Task: estimate the LAK result for a neutral germanium vacancy in monoclinic GeSi7 [Pm, no. 6] (periodic cell with 32 atoms).
Answer: calculated highest occupied to lowest unoccupied eigenvalue gap 0.000 eV

Q: What does PBE give for the zinc blende cadmium sulfide(1 1 0) surface (slab thickness = 6.2 Å)?
A: The average nearest-neighbor distance is 2.502 Å, the film thickness (nucleus to nucleus) is 4.437 Å and the shortest interatomic distance d_min is 2.476 Å.

Q: What does r2SCAN give for tetragonal LuZrSb [I4/mmm, no. 139]?
A: The electronic density of states near the Fermi level (within about 0.2 eV) is 0.867 states/eV per atom.

Task: estimate the r2SCAN result for monoclinic Cs3LaLu2S6 [C2/m, no. 12].
Answer: hole conductivity effective mass (directional harmonic mean) 0.645 m0 and mixing energy relative to CsLuS2 and CsLaS2 in the R-3m structure 11.99 meV atom⁻¹

Task: estimate the r²SCAN+rVV10 result for Hf substituting for Sc in KScO2 [R-3m] (14.3% Hf).
Answer: calculated largest eigenvalue gap in the neighborhood of the Fermi level 4.282 eV and calculated highest occupied to lowest unoccupied eigenvalue gap 0.000 eV

Task: estimate the SevenNet-0 (machine-learned potential) result for monoclinic PdIr3Co6 [Pm, no. 6].
Answer: mean atomic volume 12.6 Å3/atom

Task: estimate the r²SCAN+rVV10 result for a bromine-for-selenium substitution (next to 3 Ta) in trigonal TaWSe2Te2 [P3m1, no. 156] ((0001)-oriented, in-plane biaxial strain of +2%, 1 of 8 sites doped).
Answer: electronic density of states near the Fermi level (within about 0.4 eV) 0.246 states/eV per atom

Q: What does LDA give for a neutral hydrogen interstitial in tetragonal Hf3TiO8 [I-42m, no. 121] (relative to the pure elements, supercell of 24 atoms) (remark: doubtful: it includes the strain energy of another functional's geometry)?
A: The defect formation enthalpy ΔH_f is 1.62 eV.

Q: What does LDA give for tetragonal AlInSb2 [P-4m2, no. 115]?
A: The density is 5.226 g cm⁻³, the average nearest-neighbor distance is 2.682 Å, the average distance from In to its 4 nearest neighbors is 2.766 Å and the average distance from Al to its 4 nearest neighbors is 2.654 Å.

Task: estimate the revPBE result for orthorhombic NbWMo2S8 [Pmm2, no. 25] (remark: doubtful).
Answer: electronic density of states near the Fermi level (within about 0.4 eV) 0.242 states/eV per atom

Task: estimate the PBEsol result for a slab model of the (100) surface of NbV (slab thickness of about 8 Å) (remark: doubtful).
Answer: electronic density of states near the Fermi level (within about 0.2 eV) 1.248 states/eV per atom

Q: What does PBE give for cubic Ga4As3P [P-43m, no. 215]?
A: The speed of sound (shear waves, polycrystal) is 2.989 km s⁻¹ and the Debye temperature Θ_D from the average sound velocity is 346.6 K.

Q: What does RPBE give for hexagonal TaVN2 [P-6, no. 174]?
A: The mean atomic volume is 10.8 Å3/atom.

Task: estimate the PBE result for the (11-20) surface of Ga5P4As [R3m] (5.9 Å film).
Answer: electron affinity (EA) 4.85 eV

Q: What does PBE0@PBE give for an atomically thin sheet of Hf3ZrSe5S3?
A: The ionization potential is 6.61 eV.

Task: estimate the PBE result for a neutral silicon vacancy in hexagonal silica [P6_322, no. 182] (in the oxygen-rich limit, using a cell of 36 atoms).
Answer: defect formation enthalpy ΔH_f 7.73 eV